Computed values

Formula, Theory, Remark, log10(k_des/s⁻¹) at 200 °C, log10(k_des/s⁻¹) at 300 °C, log10(k_des/s⁻¹) at 400 °C
N2H4 adsorbed on Mo(110), detailed balance with unit sticking on r²SCAN+rVV10//rev-vdW-DF2, the same calculation in rev-vdW-DF2 missed its lab check on binding energies, -2.1, 1.2, 3.5